DFT results

formula	space group	case	theory	result
beta-Pu$_2$O$_3$	-	-	DFT-PBEsol	elastic constant C44 59.39 GPa; Poisson's ratio (Hill average) 0.358; longitudinal speed of sound in a polycrystal 4.131 km/s; transverse speed of sound in a polycrystal 1.943 km/s; elastic Debye temperature 270.1 K
tetragonal Ru$_2$BaAsP	I4mm, #107	-	PET-OMAD-S (machine-learned potential)	elastic constant C44 37.62 GPa; Poisson's ratio (Hill average) 0.267; longitudinal speed of sound in a polycrystal 4.443 km/s; transverse speed of sound in a polycrystal 2.505 km/s; elastic Debye temperature 305.6 K
tetragonal CuPt$_2$Zr	I4/mmm, #139	-	SevenNet-0 (machine-learned potential)	elastic constant C44 47.89 GPa; Poisson's ratio (Hill average) 0.413
cubic AlZnAgSc	F$\bar{4}$3m, #216	fixed ScCuZnAl cell	DFT-HSE06	elastic constant C44 88.16 GPa; Poisson's ratio (Hill average) 0.331; longitudinal speed of sound in a polycrystal 5.704 km/s; transverse speed of sound in a polycrystal 2.867 km/s; elastic Debye temperature 383.0 K